Computed values

Calculations on a HfZr<sub>5</sub>Au<sub>2</sub>Ag(1 0 0) slab (space group Fmm2) (slab thickness = 6.9 Å) with DFT-PBEsol yield a N(E) within ~0.2 eV of E<sub>F</sub> of 1.406 states/eV per atom.
Calculations on YInV<sub>2</sub>O<sub>8</sub> (space group I-4) with PET-MAD-S 1.6 (machine-learned potential) yield a v<sub>t</sub> (polycrystal) of 3.201 km/s and a Θ<sub>D</sub> (elastic) of 476.0 K.
Calculations on a B19 TiPt(0 0 1) slab (space group Pmma) (slab thickness = 14.5 Å) with DFT-PBE yield an electron work function of 3.44 eV.
With rev-vdW-DF2, we obtain for a sheet of brucite MgH<sub>2</sub>O<sub>2</sub> (space group P-3m1) (2 monolayers) a CBM effective mass of 0.80 mₑ.